Simulation summary

Compound & Symmetry & System & Functional & Remark & Result & measured \\
\hline
Al$_4$CN$_2$O & #121 & - & r2SCAN meta-GGA & - & lattice constant a 4.393 angstrom; c-axis lattice parameter 8.953 angstrom & - \\
PtS & #131 & Ta$_\text{Pt}$, substitution level 1/16 & r2SCAN meta-GGA & - & lattice constant a 3.501 angstrom; c-axis lattice parameter 6.141 angstrom; average of the 4 shortest interatomic distances from the doping site 2.459 angstrom; ΔV$_{atom}$/V$_{atom}$ 0.820 % & - \\
PdAgO$_2$ & #12 & - & r2SCAN meta-GGA & - & lattice constant a 13.08 angstrom; b 3.031 angstrom; c-axis lattice parameter 6.172 angstrom; density 7.503 g/cc; average nearest-neighbor distance 2.029 angstrom; angle β between the conventional lattice vectors a and c 117.0 deg & - \\
ordered Hf$_{0.25}$Zr$_{0.75}$N & #187 & Nb$_\text{Hf}$, substitution level 1/4 & r2SCAN meta-GGA & - & lattice constant a 3.165 angstrom; c-axis lattice parameter 10.95 angstrom; average of the 6 shortest interatomic distances from the doping site 2.259 angstrom; ΔV$_{atom}$/V$_{atom}$ -0.600 % & - \\
Sc4SiSe3 & I4/mmm & - & r2SCAN meta-GGA & - & lattice constant a 5.449 angstrom; c-axis lattice parameter 11.01 angstrom & - \\
CrPt2Al & P4/mmm & Ga substituting for Al, 25% Ga & DFT (PBEsol) & - & lattice constant a 3.958 angstrom; c-axis lattice parameter 3.642 angstrom; average of the 12 shortest interatomic distances from the doping site 2.734 angstrom; ΔV$_{atom}$/V$_{atom}$ 0.282 % & - \\
HfZr2Se3Te3 & - & Br substituting for Te (site 3 of 3) in a sheet, 1 in 9 & r2SCAN meta-GGA & - & lattice constant a 3.878 angstrom; b 20.23 angstrom; thickness t measured between outermost atomic centres 3.736 angstrom; average of the 3 shortest interatomic distances from the doping site 2.855 angstrom; change in the in-plane area per atom -0.685 % & - \\
AgAlTe$_2$ & #115 & - & HSE06 hybrid DFT & - & lattice constant a 4.314 angstrom; c-axis lattice parameter 6.605 angstrom; density 5.268 g/cc; average nearest-neighbor distance 2.684 angstrom; mean nearest-neighbour (NN) distance of tellurium for a coordination number of 4 2.718 angstrom & - \\
Ti2Si2MoC5 & P3m1 & - & r2SCAN meta-GGA & - & lattice constant a 3.191 angstrom; c-axis lattice parameter 13.57 angstrom & - \\
Sr2Hf3S8 & C2/m & F substituting for S (site 1 of 3), 1 in 16 & r2SCAN meta-GGA & - & lattice constant a 14.36 angstrom; b 7.693 angstrom; c-axis lattice parameter 6.348 angstrom; ΔV$_{atom}$/V$_{atom}$ -0.456 % & - \\
inverse Heusler Mn2CoGe & F-43m & Zn substituting for Co, 25% Zn & DFT (PBEsol) & doubtful & lattice constant a 5.706 angstrom; average of the 8 shortest interatomic distances from the doping site 2.518 angstrom; ΔV$_{atom}$/V$_{atom}$ 3.150 % & - \\
RbGaBiH & #156 & Se$_\text{Bi}$, substitution level 1/9 & r2SCAN meta-GGA & - & lattice constant a 4.526 angstrom; c-axis lattice parameter 6.245 angstrom; average of the 3 shortest interatomic distances from the doping site 2.645 angstrom; ΔV$_{atom}$/V$_{atom}$ -0.496 % & - \\
Sn$_2$Si$_5$ & #1 & P$_\text{Si}$ (site 7 of 10), substitution level 1/20 & r2SCAN meta-GGA & - & lattice constant a 4.076 angstrom; b 9.042 angstrom; c-axis lattice parameter 9.960 angstrom; average of the 4 shortest interatomic distances from the doping site 2.380 angstrom; ΔV$_{atom}$/V$_{atom}$ -0.554 % & - \\
ordered In$_{0.375}$Ga$_{0.25}$Al$_{0.375}$P & #6 & - & r2SCAN meta-GGA & - & lattice constant a 6.889 angstrom; b 3.980 angstrom; c-axis lattice parameter 13.24 angstrom & - \\
VW & #227 & - & r2SCAN meta-GGA & - & lattice constant a 6.155 angstrom; density 13.38 g/cc; average nearest-neighbor distance 2.665 angstrom; smallest interatomic separation 2.665 angstrom & - \\
PtAg$_3$ & #221 & Mo$_\text{Pt}$, 25% Mo-doped & r2SCAN meta-GGA & - & lattice constant a 4.077 angstrom; average of the 12 shortest interatomic distances from the doping site 2.903 angstrom; ΔV$_{atom}$/V$_{atom}$ 1.881 % & - \\
NiAs-type SnCu & #194 & Sb$_\text{Sn}$, substitution level 1/16 & r2SCAN meta-GGA & - & lattice constant a 4.141 angstrom; c-axis lattice parameter 5.027 angstrom; average of the 6 shortest interatomic distances from the doping site 2.690 angstrom; ΔV$_{atom}$/V$_{atom}$ 0.210 % & - \\
MnBi$_2$GeS$_6$ & #146 & Mg$_\text{Bi}$ (site 1 of 2), substitution level 1/6 & r2SCAN meta-GGA & not the ground state; doubtful: the run may have ended in a false, metastable or unconverged electronic or spin state & lattice constant a 6.628 angstrom; c-axis lattice parameter 17.39 angstrom; ΔV$_{atom}$/V$_{atom}$ -3.309 % & - \\
Ba$_2$FeNbO$_6$ & #225 & Ta$_\text{Nb}$, substitution level 1/4 & r2SCAN meta-GGA & not the ground state & lattice constant a 8.115 angstrom; average of the 6 shortest interatomic distances from the doping site 2.001 angstrom; ΔV$_{atom}$/V$_{atom}$ 0.045 % & - \\
Ni$_2$Sn$_2$Sb & #2 & Bi$_\text{Sb}$, substitution level 1/6 & DFT (PBEsol) & - & lattice constant a 3.997 angstrom; b 5.130 angstrom; c-axis lattice parameter 9.135 angstrom; average of the 5 shortest interatomic distances from the doping site 2.717 angstrom; ΔV$_{atom}$/V$_{atom}$ 0.711 % & - \\
Nb$_2$V$_2$C$_3$ & #160 & N$_\text{C}$ (site 1 of 3), substitution level 1/12 & r2SCAN meta-GGA & - & lattice constant a 3.049 angstrom; c-axis lattice parameter 29.00 angstrom; average of the 6 shortest interatomic distances from the doping site 2.113 angstrom; ΔV$_{atom}$/V$_{atom}$ -0.367 % & - \\
Co$_7$Pd$_2$Ni & #156 & Cu$_\text{Co}$ (site 4 of 7), 3.57% Cu-doped & DFT (PBEsol) & - & lattice constant a 2.549 angstrom; c-axis lattice parameter 20.32 angstrom; average of the 12 shortest interatomic distances from the doping site 2.544 angstrom; ΔV$_{atom}$/V$_{atom}$ 0.200 % & - \\
Rb2Mn3S4 & C2/m & - & DFT (PBEsol) & not the ground state & lattice constant a 12.65 angstrom; b 13.47 angstrom; c-axis lattice parameter 5.936 angstrom & - \\
Cu$_2$HgGeS$_3$Se & #8 & - & r2SCAN meta-GGA & - & lattice constant a 7.899 angstrom; b 7.884 angstrom; c-axis lattice parameter 6.595 angstrom; density 5.770 g/cc; average nearest-neighbor distance 2.320 angstrom; mean nearest-neighbour (NN) distance of germanium for a coordination number of 4 2.292 angstrom & - \\
BaZrO$_3$ & #140 & Re$_\text{Zr}$, substitution level 1/6 & r2SCAN meta-GGA & - & lattice constant a 5.910 angstrom; c-axis lattice parameter 8.358 angstrom; average of the 6 shortest interatomic distances from the doping site 2.043 angstrom; ΔV$_{atom}$/V$_{atom}$ -1.817 % & - \\
LaAs$_2$ & #14 & - & HSE06 hybrid DFT & - & lattice constant a 4.229 angstrom; b 6.960 angstrom; c-axis lattice parameter 10.69 angstrom; density 6.362 g/cc; average nearest-neighbor distance 2.664 angstrom; angle β between the conventional lattice vectors a and c 106.6 deg & LaAs2 (high-temperature LaAs2 type (above 750 C), C2/c): density = 6.389 g/cm³ (B2/b setting, gamma = 135.16 deg, X-ray diffraction) \\
PbCd$_4$S$_3$Se$_2$ & #12 & Zn$_\text{Cd}$ (next to 3 S and 3 Se), substitution level 1/12 & HSE06 hybrid DFT & - & lattice constant a 13.27 angstrom; b 3.983 angstrom; c-axis lattice parameter 9.811 angstrom; average of the 6 shortest interatomic distances from the doping site 2.769 angstrom; ΔV$_{atom}$/V$_{atom}$ -0.190 % & - \\
Cd$_2$Zn$_5$S$_5$Te$_2$ & #160 & N$_\text{S}$ (site 1 of 5), substitution level 1/15 & r2SCAN meta-GGA & - & lattice constant a 4.005 angstrom; c-axis lattice parameter 69.97 angstrom; average of the 4 shortest interatomic distances from the doping site 1.983 angstrom; ΔV$_{atom}$/V$_{atom}$ -2.368 % & - \\
Hf3MnIr2 & P4/mmm & - & r2SCAN meta-GGA & - & lattice constant a 3.256 angstrom; c-axis lattice parameter 9.494 angstrom; density 16.09 g/cc; average nearest-neighbor distance 2.770 angstrom; smallest interatomic separation 2.750 angstrom & - \\
alpha-Ta2C & P-3m1 & Sn substituting for Ta, 1 in 18 & r2SCAN meta-GGA & - & lattice constant a 3.113 angstrom; c-axis lattice parameter 4.973 angstrom; average of the 3 shortest interatomic distances from the doping site 2.429 angstrom; ΔV$_{atom}$/V$_{atom}$ 0.776 % & - \\
NaNiO$_2$ & #59 & - & r2SCAN meta-GGA & - & lattice constant a 2.789 angstrom; b 4.478 angstrom; c-axis lattice parameter 6.236 angstrom; density 4.847 g/cc; average nearest-neighbor distance 1.971 angstrom; smallest interatomic separation 1.868 angstrom & NaNiO2 (monoclinic low-temperature form, C2/m): density = 4.72 g/cm³ \\
mitrofanovite Pt$_3$Te$_4$ & - & Se$_\text{Te}$ (site 2 of 2), substitution level 1/16 & r2SCAN+D3(BJ) & - & lattice constant a 3.977 angstrom; c-axis lattice parameter 35.84 angstrom; average of the 3 shortest interatomic distances from the doping site 2.583 angstrom; ΔV$_{atom}$/V$_{atom}$ -0.883 % & - \\